Calculated properties

crystal  symmetry  system  functional  result
cubic Ba₂Ir₃O₉  I23, cubic  point defect La_Ba, 1-in-4 replacement  BLYP  density of states within about 0.4 eV of the Fermi energy 0.586 states/eV per atom
orthorhombic AgCu₄Ni₈Sn₃  Pmmm, orthorhombic  -  r²SCAN+rVV10  density of states within about 0.4 eV of the Fermi energy 0.446 states/eV per atom
monoclinic CrCu₃Pt₄  C2/m, monoclinic  point defect Pd_Cu (next to 4 Cr and 8 Pt), 1-in-12 replacement  r2SCAN meta-GGA  density of states within about 0.4 eV of the Fermi energy 0.671 states/eV per atom; net spin magnetic moment per cell 12.56 Bohr magnetons; highest spin magnetic moment among all atomic sites 3.059 Bohr magnetons
tetragonal Sc₈Ta  I4/mmm, tetragonal  neutral point defect Scᵢ, 27-atom supercell  HSE06 hybrid DFT  density of states within about 0.4 eV of the Fermi energy 0.872 states/eV per atom
Y3Zn  Cmmm  -  DFT (PBEsol)  density of states within about 0.4 eV of the Fermi energy 1.236 states/eV per atom; GH 30.09 GPa; Hill-averaged Young's modulus 74.90 GPa; VRH Poisson's ratio 0.245; longitudinal acoustic velocity (polycrystalline average) 4.135 km s⁻¹; transverse wave speed cT in a polycrystalline solid 2.404 km s⁻¹
hexagonal N₃NbTa₂  P6₃/mmc, hexagonal  neutral point defect V_Nb, 48-atom supercell  TM  density of states within about 0.4 eV of the Fermi energy 0.300 states/eV per atom
monoclinic In₂Pt₂Sr  P2₁/m, monoclinic  -  r²SCAN+D3(BJ)-ATM  density of states within about 0.4 eV of the Fermi energy 0.446 states/eV per atom
cubic Laves phase Co₂Ti  -  point defect Cu_Co, 1-in-16 replacement  HSE06 hybrid DFT  density of states within about 0.4 eV of the Fermi energy 0.884 states/eV per atom
orthorhombic Ni₃Pt₃Ti₂  Pmmm, orthorhombic  neutral point defect Pt_Ti, 32-atom supercell  DFT (PBEsol)  density of states within about 0.4 eV of the Fermi energy 0.656 states/eV per atom
Ti4Ni2P3  Amm2  Zr substituting for Ti (site 1 of 3), 1 in 16  r2SCAN meta-GGA  density of states within about 0.4 eV of the Fermi energy 0.535 states/eV per atom
Hf2S  P63/mmc  Pd substituting for Hf, 6.25% Pd  HSE06 hybrid DFT  density of states within about 0.4 eV of the Fermi energy 0.318 states/eV per atom
inverse Heusler CoFe₂Ge  -  -  DFT (PBEsol)  density of states within about 0.4 eV of the Fermi energy 0.631 states/eV per atom; spin polarization ratio near the Fermi energy -4.09 %; highest spin magnetic moment among all atomic sites 2.670 Bohr magnetons